Calculated properties

[r2SCAN+rVV10] Si(100)-(2×1), with one H on each dimer atom, etch step (*Si)SiH3 + *Si-H → *Si-*Si + SiH4(g), where the two that stay were already bonded before the step (SiH4 leaving, with a neighbour's H; once the site has reacted with 2 H2), 1.18 nm² cell: Si-H distance at the transition state (a bond that the reaction forms) = 1.70 Å, Si-H distance at the transition state (a bond that the reaction breaks) = 1.61 Å, Si-Si distance at the transition state (a bond that the reaction breaks) = 2.77 Å, lower bound on the transition state's imaginary frequency = 181 cm-1
[r2SCAN+rVV10] α-cristobalite SiO2(101) with 4.9 single silanols per nm², etch step (*O)SiF3 + H2(g) → *OH + SiHF3(g) (H2 breaking the last Si-O back bond; once the site has reacted with 2 HF), 1.63 nm² cell: Si-H distance at the transition state (a bond that the reaction forms) = 1.65 Å, O-H distance at the transition state (a bond that the reaction forms) = 1.22 Å, H-H distance at the transition state (a bond that the reaction breaks) = 1.03 Å, Si-O distance at the transition state (a bond that the reaction breaks) = 1.93 Å, lower bound on the transition state's imaginary frequency = 1106 cm-1